Co [P6$_{3}$/mmc] (under a constant hydrostatic pressure of 4 GPa, in tension along [0001], other stresses relaxed, stress and strain counted from the hydrostatic state) was studied in PBEsol, where its d(Co–Co) (most elongated Co–Co bond, tensile strain ε = 0%) equals 2.427 Å, its d(Co–Co) (most elongated Co–Co bond, tensile strain ε = 1%) equals 2.441 Å, its d(Co–Co) (most elongated Co–Co bond, tensile strain ε = 2.5%) equals 2.463 Å, its d(Co–Co) (most elongated Co–Co bond, tensile strain ε = 5%) equals 2.500 Å, its d(Co–Co) (most elongated Co–Co bond, tensile strain ε = 7.5%) equals 2.538 Å and its d(Co–Co) (most elongated Co–Co bond, tensile strain ε = 10%) equals 2.577 Å.